{"formula": "MoCl5 on the TiN(111) surface passivated by a complete layer of NH where the next N layer would be", "case": "coverage 1.08 per nm², intact", "xc": "r2SCAN+rVV10", "remark": "an idealized termination", "net Bader charge on the adsorbate [e]": -0.87, "work function change on adsorption [eV]": 3.03, "magnitude of the adsorbate's Hirshfeld spin moment [μB]": 2.01}
{"formula": "atomic N adsorbed on bare Ir(111)", "case": "coverage 0.98 per nm²", "xc": "r2SCAN+rVV10", "net Bader charge on the adsorbate [e]": -0.79, "work function change on adsorption [eV]": 0.02, "magnitude of the adsorbate's Hirshfeld spin moment [μB]": 0.00}
{"formula": "H/Ru(0001) (EtCp precoverage 2.5 nm⁻²)", "case": "1.59 nm² cell", "xc": "rev-vdW-DF2", "net Bader charge on the adsorbate [e]": -0.28, "work function change on adsorption [eV]": -0.01, "highest harmonic wavenumber of the adsorbate [cm-1]": 1116}
{"formula": "SiH3(NMe2) adsorbed on chlorinated rutile TiO2(110), with 2.6 terminal Cl and 2.6 bridging Cl per nm²", "case": "coverage 0.87 per nm², intact", "xc": "r2SCAN+rVV10", "remark": "at best metastable, as a reacted form is lower in r2SCAN+rVV10", "net Bader charge on the adsorbate [e]": 0.12, "vacuum level shift on adsorption [eV]": -0.74}